Q: What does HSE06 on r²SCAN geometries give for an O atom (bonded to 2 In and 1 Ga; to 3 In and 1 Ga without the defect; 2.99 Å from the defect) at an O vacancy holding one H (charge -1; as H on metal; the missing O was bonded to 2 In and 1 Ga; nearest metals In at 1.8 Å, Ga at 2.1 Å, In at 2.4 Å, In at 3.5 Å and Ga at 3.5 Å) in a-InGaZnO4 model prepared by cooling at 270 K/ps (remark: such values missed their lab check; a learned potential made the glass; it may ionize in a larger cell; metals trap two of the electrons, and in HSE06 such forms are almost never as stable as charge +1)?
A: The C_Q(¹⁷O) is 4.15 MHz.

Task: estimate the DFT-r2SCAN result for cleavage along a (0001) plane decorated with N interstitials in ruthenium metal in No. 194 (3.95 N per nm² or 1 per 4 primitive cells of the plane, neutral cell, cut between atomic planes 2.13 Å apart).
Answer: cleavage stress σ at an opening of 0.25 Å (unrelaxed) 30.5 GPa, cleavage stress σ at an opening of 0.45 Å (unrelaxed) 36.6 GPa, cleavage stress σ at an opening of 0.49 Å (unrelaxed) 36.7 GPa, cleavage stress σ at an opening of 0.65 Å (unrelaxed) 35.1 GPa, cleavage stress σ at an opening of 0.9 Å (unrelaxed) 29.0 GPa and cleavage stress σ at an opening of 1.4 Å (unrelaxed) 15.2 GPa

Q: What does DFT-r2SCAN give for the Na_i-C_Si complex in quartz (silicon dioxide) in No. 154 (charge +1, atom: Na with 6 O at 2.18 to 2.49 Å and 1 C at 2.72 Å, part of the defect)?
A: The ground-state partial charge on sodium from Bader analysis is 0.88 e.

Q: What does r²SCAN on r²SCAN+rVV10 geometries give for a C atom (in C4H9S; bonded to 2 H and 2 C; the lower in binding energy of 2 such) of reacted BuSH (split into C4H9S (on Mo) and H (on Mo)) on uncovered (110) face of molybdenum (coverage 0.89 per nm²) (remark: other products may be lower)?
A: The Bader effective charge of carbon in the ground state is 0.06 e, the Bader atomic charge q(C) in the core-hole final state, hole charge counted is -1.06 e and the gain in QTAIM electron population of the adsorbate due to the core hole (exaggerates the charge transfer) is 0.40.

Task: estimate the harmonic transition-state theory on optB88-vdW//rev-vdW-DF2 result for N2H4* + Cl* -> NH2NH* + HCl* on Cu (111) (remark: the same calculation in rev-vdW-DF2 missed its lab check on barriers; a lower minimum than the products' lies just after the saddle).
Answer: log10 of the reverse rate constant in s⁻¹ at 300 °C, per site at unit coverages 11.9

Task: estimate the ωB97M-V//ωB97X-D3(BJ) result for the gas-phase dipolar dissociation e⁻ + Mn(OH)(CO)3 → Mn(OH)(CO)2⁻ + CO⁺ + e⁻ (remark: not checked against measurements; the double hybrid and the other functionals disagree; a ground state's spin is unsure; spin-contaminated).
Answer: reaction threshold energy from thermochemistry at 0 K 13.91 eV

Task: estimate the LDA on r²SCAN+rVV10 geometries result for a free-standing (110) film of 8 cation layers cut from monoclinic (P21/c) HfO2 (with 5 H2O taken up on each face per 38 Å² cell) (remark: the same calculation in r2SCAN+rVV10 missed its lab check).
Answer: surface energy γ (mean of both faces, relative to the crystal and free H2O at 0 K) -1.50 J/m^2 and energy of adsorption on the initially bare film, per H2O (negative when energetically favoured) -1.522 eV

Task: estimate the r²SCAN on r²SCAN+rVV10 geometries result for a C atom (in C5H3F6O2; bonded to 3 F and C; one of 2 alike) of reacted hexafluoroacetylacetone (enol) (turned into C5H3F6O2 (with H from the slab, on Si)) on (2×1)-reconstructed Si0.5Ge0.5(100) with each dimer atom capped by a single H (coverage 0.82 per nm²) (remark: one random arrangement of the alloy; other products may be lower).
Answer: Bader effective charge of carbon in the ground state 1.86 e, Bader atomic charge q(C) in the core-hole final state, hole charge counted 0.84 e, gain in QTAIM electron population of the adsorbate due to the core hole (exaggerates the charge transfer) 0.08 and spread of the C 1s initial-state shifts across like atoms (highest minus lowest) 0.16 eV

Q: What does DFT-r2SCAN give for trisilicon tetranitride in No. 176 (β-Si3N4-type structure, in compression along [2-1-10], other stresses relaxed) (remark: the structure may change to another form before the highest stress)?
A: The separation of the silicon–nitrogen neighbours most extended by the load at 18.5% applied compressive strain is 1.772 Å, the separation of the silicon–nitrogen neighbours most extended by the load at 19% applied compressive strain is 1.772 Å, the separation of the silicon–nitrogen neighbours most extended by the load at 20% applied compressive strain is 1.775 Å, the separation of the silicon–nitrogen neighbours most extended by the load at 22% applied compressive strain is 1.781 Å, the separation of the silicon–nitrogen neighbours most extended by the load at 24% applied compressive strain is 1.787 Å and the separation of the silicon–nitrogen neighbours most extended by the load at 25% applied compressive strain is 1.792 Å.

Q: What does PBEsol ΔSCF on r²SCAN+rVV10 geometries give for a C atom (in C13H17HfO; bonded to H, 2 C and Hf; C-C 1.45 to 1.46 Å, C-Hf 2.49 Å) of the adsorbed product of the step O-H* + Hf(MeCp)2Me(OMe) → O-Hf(MeCp)2(OMe)* + CH4 on hydroxylated α-Al2O3(0001) (15.3 bridging OH/nm²) (coverage 0.73 per nm²) (remark: its lab check passed, but had no case like this; the product may have lower forms)?
A: The C 1s core ionization energy (relative to the vacuum level of the surface with no adsorbate, calibrated using one experimental peak) is 287.10 eV.

Q: What does optB86b-vdW give for an antiparallel bilayer of PtSe2 on HfSe2 in AbC BaC stacking (sites lettered from the bottom, anions in capitals, strained to a common lattice) (remark: not checked against measurements)?
A: The valence band edge Ev relative to the vacuum above the top surface is -5.760 eV and the conduction band edge with respect to the vacuum level above the slab is -5.342 eV.

Task: estimate the rev-vdW-DF2//r²SCAN+rVV10 result for the reaction Zr(NMe2)4 → C8H23N4Zr* + H* (by C-H scission; Zr(NMe2)4 = tetrakis(dimethylamido)zirconium) at a full inhibitor layer of (dimethylamino)trimethylsilane (bound by SiMe3(NMe2) → SiC5H14N* + ½ H2; 2.0 per nm²) on clean (110) facet of W (1.48 nm² cell) (remark: not checked against measurements; a product has no bond to the surface, and might desorb; the inhibitors move aside, over an unknown barrier).
Answer: reaction energy before product desorption, relative to the separated reactants 0.34 eV

Task: estimate the DFT-HSE06 result for Va_Ga in monoclinic gallia (charge -1, spin 1, on the Ga site with 4 O at a mean 1.84 Å, about C2h symmetry, nucleus: Ga with 6 O at 1.97 to 2.03 Å, part of the defect, 3.72 Å from the atom with the most spin).
Answer: e²qQ/h for ⁶⁹Ga 20.0 MHz, η 0.47 and atomic spin population (Voronoi partitioning) -0.001 electrons

Q: What does TASK on r²SCAN geometries give for P-4m2 Si3Ge doped with 1.5×10²¹ cm⁻³ C (4.17% of the Si sites) (ordered alloy, periodic array of neutral dopants, site beside 4 Si, at the undoped r2SCAN lattice, site symmetry -42m, no spin-orbit coupling) (remark: not checked against measurements; another form is close in energy, and other methods may prefer it)?
A: The energy separation of filled and empty bands in the doped crystal at the calculated k-points is 0.712 eV.